Calculated properties

a shorted capacitor of wurtzite AlN (0001) on Pt(111) and under Ti-ended TiN(111), 8 cation planes thick, fcc Pt and rock-salt TiN strained to fit the film, abrupt single-domain model; TASK on r2SCAN+rVV10 geometries (remark: not checked against measurements; an electrode reconstructed); shift in the average of the top and bottom electron barriers on switching the polarization from down to up: 0.28 eV
amorphous oxide of In and Ga in the atomic ratio 1:2, O atom (neighbours Ga at 1.87 Å (which has 4 O), In at 2.08 Å (5 O), In at 2.11 Å (5 O)), no defects, quench #8, broadening = 1 eV, energy calibrated to expt. ZnO peak; r2SCAN with half a core hole (remark: not checked against measurements; a learned potential made the glass); O K-edge absorption cross section at the 1st of 5 peaks: 0.74 Mb; σ$_{peak}$ (O K-edge, 2nd of 5 peaks): 1.06 Mb; absolute height of the 3rd of 5 oxygen K-edge absorption peaks: 1.05 Mb; O K-edge absorption cross section at the 4th of 5 peaks: 0.82 Mb; O K-edge absorption cross section at the 5th of 5 peaks: 0.43 Mb
In on Al's site near the interface of Al2O3 on As-terminated In0.5Ga0.5As(001), 0.4 Å into the amorphous Al2O3 from interface 1, the upper As-terminated (001) face of In0.5Ga0.5As against Al2O3, at a site bonded to 4 O, Fermi level at the VBM of In0.5Ga0.5As, against tetragonal In and fcc Al; HISS (remark: one site in one model; includes a wider rearrangement of the stack; not converged with the cell's size; a hybrid's energy for a metal is a doubtful reference; not checked against measurements); ΔE$_f$, charge state -1: 4.72 eV; ΔE$_f$, charge state -2: 4.95 eV
perovskite BaTiO3 with 2 Ca for Ba and 2 Hf for Ti in 8 formula units, one quasi-random cell, stress-free, space group Cm, pseudocubic axes a ≤ b ≤ c, single domain at 0 K and fixed strain; PBEsol (remark: the same calculation in r2SCAN+rVV10 missed its lab check; functionals disagree over twofold along one direction; the cell is polar, so this may be a frozen ferroelectric's response; its symmetry isn't settled); mean static relative permittivity: 52.6; static dielectric constant along a: 65.7; static relative permittivity along the b axis: 65.7; zero-frequency relative permittivity for E ∥ c: 26.2
transition state of the gas-phase protolysis TaCp(CO)4 + HBr → TaBr(CO)4 + CpH, singlet-state reaction; ωB97X-D3(BJ); imaginary frequency magnitude: 119 cm-1; additional inter-reactant Ta–H bond distance: 2.21 angstrom; Mayer bond order (MBO) of the additional Ta–H bond linking the reactants: 0.14; Hirshfeld partial charge summed over the first reactant's atoms: 0.47 e
Zn and W co-doped wurtzite GaN (37.5% and 12.5% of cation sites, respectively), 0 GPa, one Ga$_{24}$Zn$_{18}$W$_6$N$_{48}$ quasirandom supercell, lowest of the unconstrained ferroelectric switching paths found, 48 formula units; HSE06 on r2SCAN+rVV10 geometries (remark: a structure has almost no gap, so the k-mesh may be too coarse); calculated band-gap energy (at the transition state): 0.78 eV
4H-carborundum, beryllium atom occupying a silicon lattice site (BeSi), 4H polytype, charge -1, spin 1/2, on the hexagonal site of Si, about Cs symmetry, nucleus: Si with 4 C at 1.85 to 1.90 Å, 1.85 Å from the atom with the most spin, mean of 2 alike; PBEsol on HSE06 geometries (remark: the isotropic part lacks core polarization); isotropic HFCC of ²⁹Si: 17.6 MHz; anisotropic part b of the silicon-29 hyperfine interaction (where A∥ = a + 2b): 0.31 MHz
subsurface N interstitial in Ti$_5$Si$_3$(0001) (Si/Ti termination), adsorbate density 10.4 N nm⁻² (5/cell), lowest-energy subsurface position of the weakest-bound atom for depths down to 2.15 Å, remaining adsorbates on the surface; rev-vdW-DF2 (remark: metastable, as a structure with one of the layer's atoms under the surface lies lower); height h of N above the top atoms of the bare surface: -1.39 angstrom; N–Ti nearest-neighbour distance: 2.09 angstrom; distance between N and its nearest N neighbour in the adsorbed layer: 2.91 angstrom; Bader charge of the nitrogen atom: -1.73 e
beta-gallium sesquioxide (C2/m), aluminum–calcium defect pair (AlGa–CaGa), charge +1, spin 1, on the Ga site with 6 O at a mean 2.00 Å and the Ga site with 6 O at a mean 2.00 Å, about C1 symmetry, nucleus: Ga with 4 O at 1.80 to 1.92 Å, 3.86 Å from the atom with the most spin; HSE06 (remark: the isotropic part lacks core polarization); gallium-69 hyperfine parameter along the principal axis of weakest coupling: -34.7 MHz; ⁶⁹Ga principal hyperfine coupling constant (second largest in magnitude): -36.7 MHz; largest-magnitude principal value of the ⁶⁹Ga hyperfine tensor: -38.4 MHz
gas-phase formation of Mo(CH$_3$)F$_5$ and Ga(CH$_3$)$_2$F from MoF$_6$ and Ga(CH$_3$)$_3$ via ligand exchange; PW6B95-D3(BJ)//ωB97X-D3(BJ) (remark: not checked against measurements); 298 K reaction enthalpy: -14.0 kJ mol⁻¹
clean, 2×1-reconstructed (001) face of germanium, band of the antisymmetric P-H stretch of PH2 bonded to Ge (one mode per cell) at the reacting site after the step PH3(g) → PH2* + H* (at the two atoms of one dimer (bare Ge and bare Ge)), 2.6 nm² per periodic cell; PBEsol (remark: not checked against measurements; the product may have lower forms); infrared intensity per cell for polarization perpendicular to the surface: 1.3 km/mol
gaseous Rh(NH2)(OAc)2, name: bis(acetato)(amido)rhodium; binary-encounter-Bethe (BEB) theory on G0W0 levels//ωB97X-D3(BJ) (remark: not checked against measurements); total electron-impact ionization cross section Q$_{ion}$(10 eV): 0.226 Å²; total electron-impact ionization cross section Q$_{ion}$(12 eV): 1.14 Å²; total electron-impact ionization cross section Q$_{ion}$(15 eV): 3.40 Å²; total electron-impact ionization cross section Q$_{ion}$(20 eV): 8.44 Å²; total electron-impact ionization cross section Q$_{ion}$(30 eV): 16.1 Å²; total electron-impact ionization cross section Q$_{ion}$(50 eV): 23.0 Å²
N at the [1$\bar{1}$0]-tilt Σ3 (111) symmetric grain boundary in bcc W, interstitial segregant, 1.44 atoms/nm² of boundary; r²SCAN; d$_{min}$(N-W): 2.13 angstrom; Q$_{Bader}$ of solute N: -1.59 e; solute-induced expansion normal to the boundary (relative to the clean boundary): 0.01 angstrom
gas-phase dissociative electron attachment e⁻ + Y(NHMe)3 → Y(NHMe)2⁻ + NHMe; PBE0-D3(BJ)//ωB97X-D3(BJ) (remark: not checked against measurements); thermochemical onset at 0 K: 2.96 eV
Si(100)-(2×1) with the dangling bond of each dimer atom saturated by H, band of the wag of CH2 bonded to two C (one mode per cell) at the reacting site after the step Si-H* + Si(nPr)Cl3 → Si-Si(nPr)Cl2* + HCl, 1.2 nm² per periodic cell; PBEsol (remark: not checked against measurements; the product may have lower forms); infrared intensity per cell for polarization perpendicular to the surface: 0.2 km/mol
Ni2Al3 (P-3m1), Ir migration by the vacancy mechanism, on Al's site, paired with a vacancy of Al; PBEsol on r2SCAN geometries (remark: not checked against measurements; the host rearranges differently round the pair and the lone vacancy; in the lowest pair an atom of Ni has filled the Al vacancy and left its own site empty); impurity–vacancy binding energy (positive if attractive): 0.57 eV
cation-codoped polar orthorhombic Hf$_{0.5}$Zr$_{0.5}$O$_2$ containing Ga (3.12% of cation sites) and P (3.12% of cation sites), stress-free, one Hf$_{15}$Zr$_{15}$GaPO$_{64}$ SQS, monodomain, 1 = long axis, 3 = polarization direction with fluorite as the nonpolar reference; PBEsol (remark: not checked against measurements); C44: 76 GPa; C55: 70 GPa; C66: 105 GPa
calcium and silicon co-doped AlN, hexagonal BN-like polymorph with planarity enforced, 16.7% and 16.7% of cation sites respectively, Al$_{32}$Ca$_8$Si$_8$N$_{48}$ SQS supercell, one configuration, coherent with wurtzite (0001) at +3% biaxial strain; r2SCAN+rVV10; mean Bader charge on Al atoms: 2.51 e; mean Bader charge on Ca atoms: 1.39 e; mean Bader charge on Si atoms: 3.10 e; mean Bader charge on N atoms: -2.42 e
CaNiIn4 (Cmcm); r2SCAN+SOC (remark: not checked against measurements); electron-phonon mass enhancement parameter λ: 0.312; electron–phonon transport coupling parameter λ$_{tr}$ for current along a: 0.299; electron–phonon transport coupling parameter λ$_{tr}$ for current along b: 0.322; λ$_{tr}$ along the c axis: 0.329; ω$_{ln}$ (log-averaged phonon frequency): 10.5 meV
aqueous [Rh(C$_3$H$_4$N$_2$)(H$_2$O)$_5$]³⁺ ion, octahedral, singlet, ligand bound by 1 ring N, protonated at ring N; ligand, in any protonation state: pyrazole; ωB97M-V/SMD//B3LYP-D4 with no outer waters; Wiberg bond order of the Rh–N(ring) bond: 0.51; lowest Rh–OH2 Wiberg bond index: 0.29; max. WBI(Rh–OH2): 0.37
Si$_{0.5}$Ge$_{0.5}$(100) 2×1 with a single H bonded to each dimer atom, etch step (*Ge)2(*SiH)GeH + I(g) → (*Ge)2(*SiH)Ge• + HI(g) (I• taking H), 1.22 nm² slab cell; rev-vdW-DF2//r2SCAN+rVV10 (remark: r2SCAN+rVV10 missed its lab check on barriers; a barrierless path may exist; a lower path may exist; no saddle was found; one random arrangement of the alloy; semilocal DFT tends to lower or remove radicals' barriers); intrinsic activation energy (relative to the adsorbed reactant): 0.38 eV
substoichiometric polar Pca2_1 ZrO$_2$ with uncompensated oxygen vacancies occupying 1.56% of the O sublattice, (111) film, -2% biaxial strain, Zr$_{32}$O$_{63}$ supercell, uniform polarization reversal via the tetragonal phase; r²SCAN (remark: not checked against measurements); energy barrier for polarization reversal: 29.2 meV per formula unit; energy difference between the reversed and initial states at fixed dopant positions: -2.0 meV per formula unit; spontaneous polarization P$_s$ (half the switched charge along c): 56.6 μC cm⁻²
cubic zinc monoselenide, germanium atom occupying a zinc lattice site (GeZn), minimum-energy configuration at every charge state; r²SCAN (remark: not checked against measurements); relaxation volume in charge state 0: 15.7 Å3; strain derivative of the formation energy in charge state 0 under tensile biaxial strain in the (001) plane: -53 meV/%; slope of defect formation energy vs. axial tensile strain, uniaxial stress in the [110] direction, q = 0: -27 meV/%
the aqueous oxidation of the Ge-Si bond of Ge(OH)3-SiH3 (a cluster model of SiGe) by peracetic acid with HF, 3 further explicit waters, etchant at 1 mol/L, its parts already together, multistep oxidation; ωB97M-V/SMD//B3LYP-D4 (remark: this method missed its lab check; the vibrations don't confirm a saddle); Gibbs energy of the eighth transition state relative to the separated reactants (H transfer, 25 °C): -1.6 kJ/mol